r2SCAN+U predicts that ZnNiGeO4 (P4122) has a net magnetization of 0.00 μB per atom.

r2SCAN gives As2 Bi1 Pd7 (I4/mmm) a net magnetization of 0.00 μB per atom.

r2SCAN gives N3 Sc2 Ti1 (I4/mmm) a net magnetization of 0.00 μB per atom.

r2SCAN predicts that Ir3 Mg2 Zr1 (Cmmm) has a net magnetization of 0.00 μB per atom.

HSE06 gives Cu1 O8 W2 Yb1 (P2/c) a net magnetization of 0.00 μB per atom.

revTPSS predicts that TcIr4 (I4/m) has a net magnetization of 0.00 μB per atom.

HSE06 gives Sr4Cu2O7 (P21/c) a net magnetization of 0.00 μB per atom.

r2SCAN+rVV10 gives Zn3Sb2O8 (P21/c) a net magnetization of 0.00 μB per atom.

r2SCAN gives Au6 Ca2 Si1 (Fm-3m) a net magnetization of 0.00 μB per atom.

r2SCAN predicts that SrPrCoO4 (I4mm) (remark: 4f moments left out) has a net magnetization of 0.00 μB per atom.

HSE06 predicts that MgZr(BO3)2 (R-3) has a net magnetization of 0.00 μB per atom.

r2SCAN predicts that K4TeO5 (I4) has a net magnetization of 0.00 μB per atom.

r2SCAN gives tantalum (Ta) (R-3m) a net magnetization of 0.00 μB per atom.

r2SCAN gives cubic perovskite BaMoO3 (Pm-3m) a net magnetization of 0.00 μB per atom.

r2SCAN predicts that La2Hg3 (I4/mmm) (remark: the magnetic order is undecided) has a net magnetization of 0.06 μB per atom.

r2SCAN predicts that Cu2 La1 Sn2 (P4/nmm) has a net magnetization of 0.00 μB per atom.